DFT results

Within HSE, V_Ga near the interface of pseudomorphic Al0.5Ga0.5N on GaN(0001) (1.6 Å into the GaN from interface 2, the N face, (000-1), of GaN against Al0.5Ga0.5N, at a site bonded to 4 N, Fermi level at the VBM of GaN, against α-Ga) (remark: one site in one model; the defect moves or rebonds away from this site; a hybrid's energy for a metal is a doubtful reference; not checked against measurements) is found to have a formation energy (charge +4) of 5.34 eV and a formation energy (charge +2) of 6.40 eV.
an O vacancy near the interface of amorphous Y2O3 on amorphous SiO2 (0.7 Å into the amorphous Y2O3 from interface 1, at a site bonded to 1 Si + 3 Y, Fermi level at the VBM of amorphous Y2O3, against O2 molecules) was studied in HSE (remark: one site in one model; not checked against measurements), where its formation energy (charge 0) equals 5.96 eV.
Within HSE, Zn_Hf defect near the interface between amorphous HfO2 and the amorphous InGa3Zn2O8 beneath it (5.6 Å inside a-HfO2 from interface #2, 7 oxygen neighbours, Fermi level at the amorphous InGa3Zn2O8 VBM, relative to bulk hcp Zn and hcp Hf) (remark: one site in one model; not converged with the cell's size; a hybrid's energy for a metal is a doubtful reference; not checked against measurements) is found to have a formation energy (charge +2) of 7.22 eV and a formation energy (charge +1) of 8.51 eV.
N on O's site near the interface of SiO2 on the polar faces of Al0.25Ga0.75N (2.2 Å into the amorphous SiO2 from interface 1, the metal face, (0001), of Al0.25Ga0.75N against SiO2, at a site bonded to 2 Si, Fermi level at the VBM of Al0.25Ga0.75N, against N2 molecules and O2 molecules) was studied in r²SCAN (remark: one site in one model; not checked against measurements), where its formation energy (charge +1) equals 4.76 eV and its formation energy (charge 0) equals 5.09 eV.
Within r²SCAN, an H at an O vacancy site in amorphous In Si oxide with In and Si in the atomic ratio 5:1 (site mean, E_F set to the CBM, μ values = ½E(O2) and ½E(H2)) (remark: a learned potential made the glass; not checked against measurements) is found to have a formation energy (charge +1) of 2.98 eV.
interstitial-type O defect near the boundary of non-crystalline Al2O3 on non-crystalline SiO2 (5.5 Å into the amorphous SiO2 from interface 1, bonded to 2 Si at charge +1, bonded to 2 Si at charge -2, Fermi level at the VBM of amorphous Al2O3, against O2 molecules) was studied in HISS (remark: one site in one model; the defect moves or rebonds away from this site; not converged with the cell's size; not checked against measurements), where its formation energy (charge +1) equals -0.40 eV and its formation energy (charge 0) equals 0.77 eV.
Within HISS, interstitial In near the interface of amorphous Al2O3 on amorphous InGaZn4O7 (0.7 Å into the amorphous InGaZn4O7 from interface 2, bonded to 5 O at charge +3, bonded to 5 O at charge +1, Fermi level at the VBM of amorphous InGaZn4O7, against tetragonal In) (remark: one site in one model; includes a wider rearrangement of the stack; the defect moves or rebonds away from this site; a hybrid's energy for a metal is a doubtful reference; not checked against measurements) is found to have a formation energy (charge +2) of -4.84 eV and a formation energy (charge +1) of -1.71 eV.
Within HSE, interstitial H near the interface of orthorhombic Hf0.5Zr0.5O2(100) on amorphous Al2O3 (3.6 Å into the amorphous Al2O3 from interface 1, bonded to 1 O at charge +1, bonded to 2 Al at charge -1, Fermi level at the VBM of orthorhombic Hf0.5Zr0.5O2, against H2 molecules) (remark: one site in one model; includes a wider rearrangement of the stack; not checked against measurements) is found to have a formation energy (charge +1) of -3.13 eV.
Within HSE, interstitial-type C defect near the boundary of non-crystalline HfO2 on non-crystalline InGaZn4O7 (1.1 Å into the amorphous InGaZn4O7 from interface 2, bonded to 3 O at charge +4, bonded to 1 In + 2 O at charge 0, Fermi level at the VBM of amorphous InGaZn4O7, against graphite) (remark: one site in one model; not converged with the cell's size; an unsure charge correction; its depth differs with its charge; not checked against measurements) is found to have a formation energy (charge +4) of -9.66 eV.
Al on Si's site near the interface of Si4O5N2 on Si(001) (1.5 Å into the amorphous Si4O5N2 from interface 2, at a site bonded to 1 N + 3 O, Fermi level at the VBM of Si, against fcc Al and Si) was studied in HSE (remark: one site in one model; a hybrid's energy for a metal is a doubtful reference; not checked against measurements), where its formation energy (charge -1) equals 0.75 eV.
PF2O on Rh(100) was studied in rev-vdW-DF2 (remark: this method missed its lab check), where its formation energy (against H2O(g), PH3(g), HF(g) and H2(g)) equals -3.16 eV.
Cp adsorbed on Al/Cu-terminated θ-CuAl2(101) was studied in rev-vdW-DF2 (remark: this method missed its lab check), where its formation energy (against CH4(g) and H2(g)) equals 5.19 eV.